Calculated properties

Task: estimate the transition-state theory on HSE06-D3(BJ)//r²SCAN+rVV10 result for (2,4-dimethylpentadienyl)(ethylcyclopentadienyl)ruthenium adsorbed on amorphous HfO2 surface bearing 6.7 OH groups per nm² (slab cell with a surface area of 1.19 nm²) (remark: not checked against measurements; one patch of a glass that a learned potential made).
Answer: E_a(molecular desorption, 250 °C) in the Arrhenius rate law 1.51 eV, log10(k_des/s⁻¹) for molecular desorption at 150 °C 0.0, log10(k_des/s⁻¹) for molecular desorption at 250 °C 3.5, log10(k_des/s⁻¹) for molecular desorption at 350 °C 5.8 and log10(k_des/s⁻¹) for molecular desorption at 450 °C 7.5

Task: estimate the ωB97X-D3(BJ) result for the transition state of the gas-phase ligand exchange Cu(iPr-amd) + BH3 → CuH + BH2N(C(CH3)(NCH(CH3)2))(CH(CH3)2) (singlet path, step 2 of 2; iPr-amd: N,N'-diisopropylacetamidinate).
Answer: length of the Cu–N bond that is cleaved in the reaction 1.95 Å, MBO(Cu–N) for the bond broken during the reaction 0.48, length of the B–H bond that is cleaved in the reaction 2.21 Å, MBO(B–H) for the bond broken during the reaction 0.18, Cu–H distance (bond formed in the reaction) 1.51 Å and bond order (Mayer) of the Cu–H bond formed on going from reactants to products 0.79

Task: estimate the CCSD(T)//ωB97X-D3(BJ) result for gaseous NF2Br (name: bromodifluoroamine) (remark: not checked against measurements; not a one-electron transition, so may not be a spectrum's first strong band).
Answer: vertical electron detachment energy of the weakly bound anionic fragment complex 3.35 eV

Q: What does HSE06-D3//r²SCAN+rVV10 give for SiH3(NMe2) adsorbed on bare wurtzite ZnO(10-10) (coverage 0.75 per nm², reacted: split into SiC2H8N (on O and Zn) and H (on Zn), 1 Si-H bond opened) (remark: not checked against measurements; other products may be lower)?
A: The E_ads for reactive adsorption from the gas phase (negative if exothermic) is -2.70 eV.

Q: What does r²SCAN+rVV10 give for a shorted capacitor of polar (Pca21) HfO2 (001) between W(110) electrodes (8 cation planes thick, bcc W strained to fit the film, abrupt single-domain model, polarization counted from cubic fluorite, at the interface that the polarization points toward) (remark: not checked against measurements)?
A: The areal number density of film O to electrode W contacts is 8.9 per nm², the smallest interatomic separation between film-side O and electrode-side W is 2.02 Å, the avg. contact length, film O to electrode W is 2.10 Å, the areal number density of film Hf to electrode W contacts is 30.6 per nm², the smallest interatomic separation between film-side Hf and electrode-side W is 2.82 Å and the avg. contact length, film Hf to electrode W is 3.27 Å.

Task: estimate the hybrid DFT (HSE06) result for the (211) twin boundary in rutile SnO2 (remark: not checked against measurements).
Answer: work of separation (W_sep) 2.31 J m-2

Task: estimate the HSE06 (partly with r²SCAN force constants) + T-matrix and Boltzmann transport result for the Au_{C} defect in 4H-SiC (4H, hexagonal carbon site, +1 charge state, electron-phonon scattering neglected, isotropic average) (remark: the same calculation in r2SCAN missed its lab check on dopants that give free carriers; the defect's scattering is probably a little low; rough, as it's largely extrapolated to long waves; from a small supercell, whose images affect the defect strongly).
Answer: lattice thermal conductivity at 300 K for a defect concentration of 1 × 10²¹ cm⁻³ 18.0 W/mK

Task: estimate the rev-vdW-DF2 result for an ordered monolayer of the thiol C11H24S (R-SH → RS* + ½ H2, R = undecyl) on adsorbate-free Cu(100) surface (molecules packed at 3.94 per nm², 1 to a cell) (remark: this kind of calculation missed its lab check; without the metal adatoms that real thiolates bind).
Answer: SAM thickness (uncoated surface's top atom to molecules' top atom, H atoms excluded) 11.7 Å